Within r²SCAN, the 12 non-hydroxyl O atoms (those within 4 Å of the defect) at interstitial H (charge -1; as a hydroxyl; nearest metals Zn at 2.3 Å, Ga at 2.3 Å, In at 2.5 Å, Ga at 2.8 Å and In at 2.8 Å) in amorphous InGaZnO₄ generated with a cooling rate of 3 K/ps (remark: not checked against measurements; a learned potential made the glass; it may ionize in a larger cell; metals trap two of the electrons, and in HSE06 such forms are almost never as stable as charge +1; without the cell's charged background, about 0.2 eV higher per unit of positive charge) is found to have a site-averaged initial-state O 1s CLBE shift relative to the same sites without the defect of -0.04 eV.